DFT results

PET-OMat-S (machine-learned potential) gives diamond (carbon) (remark: without LO-TO splitting) an ω_max(Γ) of 1244 cm-1. In experiments on C (Fd-3m), the highest zone-centre phonon is 1332 cm⁻¹ (diamond, single crystal, T2g, Raman).